We ran MS-PBEl on the (001) surface of BaCuSn2 (Cmcm, #63) (6.9 Å film) and found that its density of states N(E) averaged over approximately E_F ± 0.2 eV is 0.762 states/eV per atom.

We ran DFT (PBEsol) on the (11-20) surface of In2PAs (P-6m2, #187) (3.9 Å film) (remark: doubtful) and found that its density of states N(E) averaged over approximately E_F ± 0.2 eV is 0.351 states/eV per atom.

We ran r2SCAN meta-GGA on Mg3Y3Ir2Au (P-62m, #189) and found that its density of states N(E) averaged over approximately E_F ± 0.2 eV is 0.595 states/eV per atom.

When a (100) film of BaInP (about 8 Å thick (on the ordered crystal's own axes), with Ca for the outermost Ba) is calculated with HSEsol, the density of states N(E) averaged over approximately E_F ± 0.2 eV is 0.208 states/eV per atom.

We ran DFT-LDA on a sheet of PtNb2S4Se2 (C2/m, #12) (2 layers) and found that its density of states N(E) averaged over approximately E_F ± 0.2 eV is 0.189 states/eV per atom.

We ran HSE06 hybrid DFT on the (11-20) surface of ScZrCu4Ga2 (P-6m2, #187) (10.4 Å film) and found that its density of states N(E) averaged over approximately E_F ± 0.2 eV is 0.497 states/eV per atom.

When a sheet of WV3Se8 (Cm, #8) (2 layers) is calculated with r2SCAN+D3(BJ), the density of states N(E) averaged over approximately E_F ± 0.2 eV is 0.155 states/eV per atom and the largest local magnetic moment (spin contribution) is 1.167 μB.

We ran r2SCAN+D3(BJ)-ATM on Zr2InAl (I-4m2, #119) and found that its density of states N(E) averaged over approximately E_F ± 0.2 eV is 0.501 states/eV per atom and its avg. Fermi velocity v_F is 3.247 10⁵ m/s.

When the (110) surface of W4Rh5Zn (P4/mmm, #123) (7.8 Å film) is calculated with r2SCAN+SOC (remark: doubtful), the density of states N(E) averaged over approximately E_F ± 0.2 eV is 0.905 states/eV per atom.

When the (001) surface of Mg2Ni4C (I41/amd) (5.6 Å film) is calculated with BEEF-vdW, the density of states N(E) averaged over approximately E_F ± 0.2 eV is 0.810 states/eV per atom.

We ran r2SCAN meta-GGA on the (110) surface of SrY4Rh5 (P4/mmm, #123) (9.6 Å film) (remark: doubtful) and found that its density of states N(E) averaged over approximately E_F ± 0.2 eV is 0.599 states/eV per atom.

When the (010) surface of W4Mo4Cr (Fmmm, #69) (14.0 Å film) is calculated with HSE06 hybrid DFT, the density of states N(E) averaged over approximately E_F ± 0.2 eV is 0.479 states/eV per atom.